Computed values

| Compound | Symmetry | System | Method | Remark | Result |
|---|---|---|---|---|---|
| Ba2La4Sb3O2 | I4/mmm | - | BEEF-vdW | doubtful: it includes the strain energy of another functional's geometry | formation enthalpy -1.78 eV/atom |
| Cs2AgAs | Cmcm | neutral point defect Cu_{i}, supercell size: 32 atoms | HSE06 | - | computed max. energy gap near E_F 0.740 eV; computed ε(lowest unoccupied) − ε(highest occupied) 0.000 eV |
| Sr3As2 | P-3m1 | (0001) surface, 6.7 Å film | WC | - | IP 2.32 eV |
| Sc4RhPd2Au | R-3m | - | PBEsol | - | bulk modulus B_0 127 GPa |
| TiNi2Cu | P4/mmm | (110) surface, 4.3 Å film | vdW-DF3-opt1 | - | density of states within about 0.2 eV of the Fermi energy 0.537 states/eV per atom |
| IrRuCo2Ni4Al8 | Fmm2 | - | r2SCAN | doubtful | magnetization M 0.16 Bohr magnetons per atom |
| TaCo2Ga | Fm-3m | (110) surface, 8.3 Å film | r2SCAN | doubtful | magnetization M 0.32 Bohr magnetons per atom |
| TeP2O6F2 | P-3 | neutral F vacancy, 33-atom cell | r2SCAN+D3(BJ) | - | mean radial shift ⟨Δr⟩ of the defect's first neighbours (negative if inward) -0.092 Å; largest atomic shift in the host crystal 0.487 Å |
| TiTaO4 | Cmm2 | point defect Pt_{Ti} (site 2 of 3), 1/6 substitution | r2SCAN | - | density of states within about 0.4 eV of the Fermi energy 0.223 states/eV per atom; near-E_F spin polarization 55.56 %; net spin magnetic moment per cell 3.861 μB; largest on-site spin moment 0.622 μB |
| Zr2N | I41/amd | (001) surface, film 7.1 angstroms in thickness | MS1 | - | work function 3.16 eV |
| Zr3MoC2N2 | Cm | (010) surface, film 4.8 angstroms in thickness | HSE06 | - | density of states within about 0.2 eV of the Fermi energy 0.253 states/eV per atom |
| ordered Ga0.75Al0.25As0.5Sb0.5 | Cmm2 | neutral point defect Al_{As}, supercell size: 32 atoms | DD-RSH-CAM | - | net spin magnetic moment per cell 0.000 μB; largest on-site spin moment 0.006 μB |